rhombohedral Li2MnGe3O8 (space group R-3m, no. 166) was studied in r²SCAN+U shifted to the HSE06 gap, where its real part of the refractive index at 589 nm with the electric field perpendicular to c equals 1.83 and its c-axis refractive index at 589 nm equals 1.82.